Computed values

B4P2AsSb [Pmm2], pressure: 10 GPa by PBEsol -> lowest optical phonon at the zone centre (negative if imaginary) 133.2 cm⁻¹, mean lattice thermal conductivity at 300 K 229.8 W/(m K), mean lattice thermal conductivity at 300 K with a single isotope of each element 278.3 W/(m K)
In2Al2AsBi3 [P3m1] by PET-MAD-S 1.6+D3(BJ) (machine-learned potential) -> lowest optical phonon at the zone centre (negative if imaginary) 25.03 cm⁻¹
Heusler SnCo2Mn, (001) biaxial strain, ε = +3% by PET-OMat-S (machine-learned potential) -> energy relative to the unstrained cell 15.23 meV/atom, mean in-plane stress, positive in tension 5.885 GPa
ordered Zr0.75Ti0.25S2 [R-3m], pressure: 4 GPa by r2SCAN+D3(BJ) -> lattice constant a 7.119 Å, lattice constant c 16.84 Å, density 3.896 g/cm³, mean distance to the nearest neighbour 2.470 Å, shortest distance from Zr to its first shell of neighbours 2.522 Å, longest distance from Zr to its first shell of neighbours 2.535 Å
Al3NP2 [Imm2], at 15 GPa by PBEsol+D3 -> volume 14.7 Å³/atom
GaVF6 [R-3], (0001) biaxial strain, ε = +0.75% by PBEsol+U+SOC -> calculated band gap 2.28 eV
Ir5Ru [Cmmm], (001) biaxial strain, ε = +1% by SevenNet-l3i5 (machine-learned potential) -> energy relative to the unstrained cell 3.160 meV/atom, mean in-plane stress, positive in tension 3.405 GPa
Ni2V [I4/mmm] by HSE06 -> density of states within about 0.4 eV of the Fermi level 0.376 states/eV per atom, highest zone-centre vibration of the computed cell 294.7 cm⁻¹
SnSi5P6 [Cm] by r2SCAN (remark: doubtful: it includes the strain energy of another functional's geometry) -> energy of mixing from SnP and SiP in the R3m structure 24.78 meV/atom
PbSiGe2 [Pmm2], constrained to the SnSiGe2 lattice by r2SCAN -> density of states within about 0.2 eV of the Fermi level 0.033 states/eV per atom
PbHgAu2Te4 [I-42m], constrained to the Au2HgGeTe4 lattice by r2SCAN -> density of states within about 0.2 eV of the Fermi level 0.275 states/eV per atom
GeSi5C5Sn [P3m1], pressure: 20 GPa by PET-MAD-S 1.6 (machine-learned potential) -> lowest optical phonon at the zone centre (negative if imaginary) 69.14 cm⁻¹
Nb6PdGa [Pm-3] by HSE03 -> volume 17.1 Å³/atom
NbW2CN2 [Cm] by r2SCAN -> volume 10.5 Å³/atom
Cu2Mg2Ca3As4 [P-3m1] by vdW-DF3-opt1 -> volume 20.8 Å³/atom
GaAuYMg [F-43m], [110] axis strained uniaxially by +2% by HSE06 -> energy relative to the unstrained cell 2.117 meV/atom, uniaxial stress, positive in tension 1.578 GPa